Calculated properties

Within r²SCAN, Zn substituting for Cd (site 3 of 3) in MgCd6Te7 (Cm) (1 in 12) is found to have a lattice constant a of 7.973 angstrom, a b lattice parameter of 32.25 angstrom, a cell length c of 4.608 angstrom, a mean distance between the dopant and its 4 nearest neighbours of 2.679 angstrom and a volumetric strain based on volume per atom of -1.455 %.